B2GP-PLYP-D3(BJ)//ωB97X-D3(BJ) gives gaseous TiCl3(OMe) (name: trichloro(methoxo)titanium) (remark: not checked against measurements) a vertical IP of 11.09 eV, an IE_ad of 10.66 eV, a vertical electron affinity of 1.25 eV, an adiabatic EA of 1.99 eV and a vertical detachment energy of the anion of 2.53 eV.

ωB97M-V//ωB97X-D3(BJ) gives gaseous LiCl (name: lithium chloride) (remark: not checked against measurements) a vertical IP of 9.98 eV, an IE_ad of 9.68 eV, a vertical electron affinity of 0.38 eV and a vertical detachment energy of the anion of 0.46 eV.